When LiSc5Al2 (P4/mmm) is calculated with r²SCAN, the ΔEf is -0.19 eV/atom.
We ran r²SCAN on IrBa4O7 (C2, No. 5) and found that its ΔEf is -2.35 eV/atom.
We ran r²SCAN+rVV10 on TaGaF6 (P4_2/mcm, No. 132) and found that its ΔEf is -3.06 eV/atom.
When Ti5Si3B (P6_3/mcm, No. 193) is calculated with r²SCAN, the ΔEf is -0.83 eV/atom.